Simulation summary

substrate-free Hf0.5Zr0.5O2 film with a thickness of 6 cation layers, cut parallel to the (111) plane of the polar Pca21 crystal, polar axis c, Hf and Zr in alternate planes, 1×2 cell, with 2 × (OH⁻ added on the positive face and H⁺ added on the negative face), doped with 1 Si for Hf per 91 Å² cell, dopants in the middle layers; PBEsol on r²SCAN+rVV10 geometries (remark: not checked against measurements); solution energy (taking up α-cristobalite and giving off monoclinic HfO2) 2.021 eV per Si